| Compound | Space group | Case | Functional | Remark | Result |
|---|---|---|---|---|---|
| GaIn3Te2Se2 | P3m1 | indium-site germanium (next to 1 In and 3 Te), 1 out of 12 | r2SCAN+D3(BJ) | doubtful: the moment doesn't fit the electron count, so bands are partly filled on this k-mesh | total spin magnetic moment of the cell 0.646 μB; largest local spin magnetic moment μ_spin 0.071 μB |
| Hf3CN2 | P-3m1 | carbon-site boron, 1 out of 4 | DFT-LDA | - | density of states within about 0.4 eV of the Fermi energy 0.255 states/eV per atom |
| ordered Zr0.5Ti0.5S2 | P-3m1 | neutral vacant zirconium site, biaxial ε_∥ = +1% on (0001), 24 atoms/cell | HSE06 hybrid DFT | doubtful: the moment doesn't fit the electron count, so bands are partly filled on this k-mesh | computed occupied-unoccupied gap 0.000 eV; total spin magnetic moment of the cell 1 μB; largest local spin magnetic moment μ_spin 0.124 μB |
| Al2Mg | P-3m1 | (11-20) face, 4.4 Å thick | MEAM (force field) | - | E_surf 0.71 J/m2 |